First-principles data

| Compound | System | Method | Remark | Principal ²⁹Si hyperfine value (smallest in size) [MHz] | Principal ²⁹Si hyperfine value (middle in size) [MHz] | Principal ²⁹Si hyperfine value (largest in size) [MHz] |
|---|---|---|---|---|---|---|
| diamond cubic silicon | (H_i + C_Si) complex, charge 0, spin 1/2, about C3v symmetry, nucleus: Si with 4 Si at 2.35 to 2.37 Å, 3.86 Å from the atom with the most spin, mean of 6 alike | HSE06 | the isotropic part lacks core polarization | -6.78 | -7.09 | -8.73 |